aqueous [Ru(C4H3O6)(OH)(H2O)2], octahedral, triplet, ligand bound by 1 alcohol O and 2 carboxyl O, protonated at alcohol O; ligand, in any protonation state: L-tartrate / ωB97M-V/SMD//B3LYP-D4 with no outer waters / Wiberg bond order from Ru to the ligand's alcohol O 0.80 / lowest Wiberg bond order from Ru to the ligand's carboxyl O 0.40 / highest Wiberg bond order from Ru to the ligand's carboxyl O 0.52 / Wiberg bond order from Ru to hydroxide 0.81 / lowest Wiberg bond order from Ru to water 0.27 / highest Wiberg bond order from Ru to water 0.30